Calculated properties

RbSc5Te8 (rubidium scandium telluride) in C2/m, monoclinic, +2% uniaxial deformation along [100] / DFT-r2SCAN / longest distance from Rb to its first shell of neighbours: 4.231 Å / mean transverse strain: -0.486 %
RbTe (rubidium telluride) in Pbam, orthorhombic / DFT-PBEsol / longest distance from Rb to its first shell of neighbours: 3.893 Å
RbAuSe (rubidium gold selenide) in Cmcm, orthorhombic, (001)-plane biaxial strain: -2% / DFT-PBEsol / longest distance from Rb to its first shell of neighbours: 4.080 Å / strain normal to the (001) plane: 1.979 %
Cs2KRbMg2Cd2Sb4 in Fmm2, +1.2% uniaxial strain along [100] / DFT-HSE06 / longest distance from Rb to its first shell of neighbours: 4.400 Å / mean transverse strain: -0.312 %